Computed values

Within DFT-PBEsol, ordered Ga0.5Al0.5P (space group P-4m2) (-0.8% isotropic strain within the (100) plane) (remark: without LO-TO splitting) is found to have a top optical phonon of 442 cm-1.
Within WC, TiSi4C5 (space group R3m) (remark: doubtful: it includes the strain energy of another functional's geometry) is found to have an energy of formation of -0.20 eV/atom.
In3P2Sb (space group P3m1) was studied in DFT-PBE, where its energy of formation equals -0.15 eV/atom.
A sheet of HgSiCSe (+3% biaxial strain in its plane) was studied in PET-OMAD-S (machine-learned potential), where its lowest optical phonon at the zone centre (negative if imaginary) equals 57.95 cm⁻¹.